orthorhombic NaTiW5Si12N24 [Pmm2, No. 25] by r²SCAN+rVV10 → magnetization M 0.00 Bohr magnetons per atom
NaCuTe [I41md] by DD-r²SCANH with spin-orbit coupling → calculated bandgap energy 1.43 eV
monoclinic LaLuSi2B2O10 [Pc, No. 7] by HSE06 → magnetization M 0.00 Bohr magnetons per atom
chalcopyrite-type zinc silicon diphosphide by r2SCAN → formation energy ΔEcp relative to the most competing phases -156 meV per atom
trigonal Mg3Ni2 [P-3m1, No. 164] by r2SCAN → mean atomic volume 16.7 Å3/atom
rhombohedral Sr4Ga6O12(O2) [R3, No. 146] by HSE06 → magnetization M 0.00 Bohr magnetons per atom
monoclinic Ni3Pt7 [C2/m, No. 12], (310) facet by r2SCAN → surface energy 1.83 J m-2
WCoB [Pnma], (210) surface, slab: large by RPBE → RPBE adsorption energy of H2O -0.65 eV, RPBE adsorption energy of NH3 -1.08 eV, E_ads(H2O) − E_ads(NH3) (RPBE) 0.43 eV
rhombohedral ScIn3O6 [R3, No. 146], (10-17) facet by r2SCAN → surface energy 1.52 J m-2
monoclinic GeSb3Te6 [P21/m, No. 11] by r²SCAN+rVV10 → magnetization M 0.00 Bohr magnetons per atom
Ti2FeCd2 [I4/mmm] by r2SCAN → bulk elastic modulus 96 GPa
tetragonal ordered TiRu2Sn0.5Ge0.5 [P4/mmm, No. 123] by r2SCAN → r2SCAN electronic dielectric constant 31.29